DFT results

| Formula | Space group | Theory | Result |
|---|---|---|---|
| K2IrH2F8 | P21/c | r2SCAN meta-GGA | F 2p electron count per atom (filled states) 5.6; occupied F 2p band center relative to the valence band maximum -4.51 eV |
| Rh4Sn3Sb | Pm | r2SCAN meta-GGA | Rh 4d electron count per atom (filled states) 8.5; occupied Rh 4d band center relative to the Fermi level -2.44 eV; Sn 5s electron count per atom (filled states) 1.4; occupied Sn 5s band center relative to the Fermi level -7.61 eV; Sn 5p electron count per atom (filled states) 2.5; occupied Sn 5p band center relative to the Fermi level -3.28 eV |
| BaCuZn2 | R-3m | r2SCAN meta-GGA | Ba 5p electron count per atom (filled states) 6.0; occupied Ba 5p band center relative to the Fermi level -14.27 eV; Cu 3d electron count per atom (filled states) 9.8; occupied Cu 3d band center relative to the Fermi level -2.98 eV; Zn 3d electron count per atom (filled states) 10; occupied Zn 3d band center relative to the Fermi level -7.42 eV |
| MgMn4Sn6 | I-42m | r2SCAN meta-GGA | Mn 3d electron count per atom (filled states) 5.8; occupied Mn 3d band center relative to the Fermi level -2.57 eV; Sn 5s electron count per atom (filled states) 1.6; occupied Sn 5s band center relative to the Fermi level -7.44 eV; Sn 5p electron count per atom (filled states) 2.8; occupied Sn 5p band center relative to the Fermi level -3.21 eV |
| BaCa2Y6O12 | P-6 | r2SCAN meta-GGA | Ba 5p electron count per atom (filled states) 5.9; occupied Ba 5p band center relative to the valence band maximum -11.12 eV; Y 4d electron count per atom (filled states) 1.2; occupied Y 4d band center relative to the valence band maximum -1.90 eV; O 2p electron count per atom (filled states) 5.1; occupied O 2p band center relative to the valence band maximum -1.29 eV |
| K2Hg2(SO3)Cl4 | P21/m | r2SCAN meta-GGA | K 3p electron count per atom (filled states) 6.0; occupied K 3p band center relative to the valence band maximum -11.88 eV; Hg 5d electron count per atom (filled states) 9.9; occupied Hg 5d band center relative to the valence band maximum -5.75 eV; O 2p electron count per atom (filled states) 4.9; occupied O 2p band center relative to the valence band maximum -3.18 eV |
| Sr3Ti2MoO9 | C2/m | r2SCAN+U | Ti 3d electron count per atom (filled states) 2.0; occupied Ti 3d band center relative to the valence band maximum -4.70 eV; Mo 4d electron count per atom (filled states) 3.8; occupied Mo 4d band center relative to the valence band maximum -4.26 eV; O 2p electron count per atom (filled states) 5.1; occupied O 2p band center relative to the valence band maximum -3.77 eV |
| Rb2KCl3 | Immm | r2SCAN+rVV10 | Rb 4p electron count per atom (filled states) 6.0; occupied Rb 4p band center relative to the valence band maximum -8.13 eV; K 3p electron count per atom (filled states) 6.0; occupied K 3p band center relative to the valence band maximum -10.91 eV; Cl 3p electron count per atom (filled states) 5.8; occupied Cl 3p band center relative to the valence band maximum -0.37 eV |